r2SCAN+SOC gives MoW4Nb in C2/m a volume per atom of 16 Å³/atom.